DFT results

Formula; System; Theory; Remark; E_t − E_v (-3/-4), 4H-SiC [eV]
Si vacancy near the interface of SiO2 on 4H-SiC(11-20); at a depth of 3.8 Å in the 4H-SiC from interface 2, site bound to 4 C; TASK; "one site in one model; one charge is only metastable; the same calculation in HSE06 missed its lab check"; 3.05